Computed values

[r2SCAN+rVV10] Ni2PtSn4 (#166), (10-11) facet, film thickness 10.7 Å: theoretical band gap = 0.00 eV
[HSE06 hybrid DFT] Ag6Au5Ga (#71), (001) facet, film thickness 11.9 Å: theoretical band gap = 0.00 eV
[HSE06 hybrid DFT] Bi2La3Te (#164), (11-20) facet, film thickness 9.2 Å: theoretical band gap = 0.00 eV
[HSE06 hybrid DFT] AgCl6CoRb2 (#164): theoretical band gap = 2.72 eV